Calculated properties

DFT-PBEsol gives Si substituting for In in InPS2Se2 [P1] (1 in 6) an energy of substitution of 1.3 eV.

DFT-PBEsol gives a Ti dopant on a Mo site (site 1 of 2) in α-nickel(II) molybdate [C2/m] (1 in 4) an energy of substitution of -0.9 eV.

DFT-PBEsol predicts that a Fe dopant on a Co site in SnNiCoZr [F-43m] (1 in 8) has an energy of substitution of 0.3 eV.

DFT-HSE06 gives Mo substituting for Ag in Ag2CdGeS4 [Pmn21] (1 in 8) (remark: doubtful: it includes the strain energy of another functional's geometry) an energy of substitution of 2.6 eV.

DFT-r2SCAN gives a Cd dopant on a Bi site (3-fold site) in pilsenite (Bi4Te3) [R-3m] (1 in 16) an energy of substitution of 1.0 eV.

DFT-PBEsol predicts that a Cd dopant on an In site (site 2 of 4) in AlIn4PSb4 [Cm] (1 in 12) (remark: doubtful) has an energy of substitution of 0.4 eV.

r²SCAN+rVV10 gives a Ni dopant on an Ir site in Ir2TaTi5 [P-4m2] (1 in 8) an energy of substitution of 1.8 eV.

SCAN+rVV10 gives Ti substituting for Hf (14-fold site) in Hf2Pt [Fd-3m] (1 in 16) (remark: doubtful: it includes the strain energy of another functional's geometry) an energy of substitution of 0.1 eV.

PET-OMat-S (machine-learned potential) gives Mg substituting for In in InGaAl2N4 [P-42c] (1 in 4) an energy of substitution of -0.7 eV.

HSE06+D3(BJ) gives a Se dopant on a Cl site (2-fold site) in NbCl3I [C2/m] (1 in 18) (remark: doubtful: it includes the strain energy of another functional's geometry) an energy of substitution of 1.7 eV.

DFT-r2SCAN gives a Sb dopant on a Pd site in NiPdGe [P4/nmm] (1 in 8) an energy of substitution of 3.3 eV.

DFT-r2SCAN gives a Pb dopant on a Sn site (site 2 of 3) in Sn4TiPd3La2 [C222] (1 in 12) an energy of substitution of 0.6 eV.

DFT-r2SCAN predicts that a Mn dopant on a Nb site (6-fold site) in Nb3Si2 [P4/mbm] (1 in 18) has an energy of substitution of 1.2 eV.

DFT-HSE06 gives an Al dopant on a Zn site (next to 8 Ca) in Zn5AuCa6 [C2/m] (1 in 15) (remark: doubtful: it includes the strain energy of another functional's geometry) an energy of substitution of -0.1 eV.

PET-OMAD-S (machine-learned potential) gives a Cd dopant on an Ag site (site 3 of 6) in CuAg2 [P3m1] (1 in 24) an energy of substitution of -0.2 eV.

DFT-r2SCAN gives an As dopant on a Se site in Zn3Se2Te [I-4m2] (1 in 10) an energy of substitution of 2.0 eV.

DFT-r2SCAN predicts that a Ni dopant on a Co site in Al4PtCo2Ru [C2/m] (1 in 8) has an energy of substitution of -0.2 eV.

DFT-PBEsol gives an Al dopant on a Si site in BeSiSb2 [I-42d] (1 in 8) an energy of substitution of -0.2 eV.

r²SCAN+D3(BJ) predicts that a Pb dopant on a Sn site (next to 6 S) in Sn2Hf2S7Se [P3m1] (1 in 6) has an energy of substitution of 1.4 eV.

DFT-PBEsol gives a Zn dopant on a Mg site (next to 2 Ag, 6 Au and 6 Mg) in Ag2Au2Mg3 [C2/m] (1 in 12) an energy of substitution of 0.6 eV.

DFT (LDA) gives a Cd dopant on an In site (9-fold site) in In5Ag [I4/mcm] (1 in 20) (remark: doubtful: it includes the strain energy of another functional's geometry) an energy of substitution of -0.1 eV.

GAM gives Bi substituting for Sb (next to 1 Co, 1 Rh and 2 Sb) in RhCo3Sb12 [R-3] (1 in 24) an energy of substitution of 0.4 eV.

DFT (LDA) gives a Re dopant on a Si site (site 1 of 2) in 4H-carborundum [P63mc] (1 in 16) (remark: doubtful: it includes the strain energy of another functional's geometry) an energy of substitution of 4.8 eV.

DFT-HSE06 predicts that Cl substituting for C in Mo4InGeC2 [P-6m2] (1 in 8) has an energy of substitution of 2.9 eV.